| Compound | Symmetry | System | Theory | Result |
|---|---|---|---|---|
| wurtzite-stannite Cu2CdGeS4 | Pmn21 | (010) surface | r2SCAN meta-GGA | ionization energy 5.25 eV |
| SrGa2O4 | P21/c | Na on Sr's site | the study of a defect (r²SCAN, against HSE06's band edges, with one trapped carrier's self-interaction removed) | defect's formation energy in mid-gap, under the growth that favours it 0.85 eV |